First-principles data

[r²SCAN] reduced-density amorphous InGaZnO4 (ρ = 5.53 g cm⁻³), In atom (neighbours O at 2.03, 2.09, 2.17, 2.18 and 2.21 Å; nearest metal In at 3.12 Å; 2.29 Å from the defect) at an O vacancy (charge +1; the missing O was bonded to 3 In; nearest metals In at 2.1 Å, In at 2.3 Å, In at 2.4 Å, Ga at 3.6 Å and Zn at 3.7 Å) (remark: a learned potential made the glass; this form is never the stable one in HSE06): s-projected atomic spin population (PAW sphere) = 0.005 electrons, l = 1 projected spin population in the atom's PAW augmentation sphere = 0.000 electrons, net spin of d character in the atom's projector augmented-wave sphere = 0.001 electrons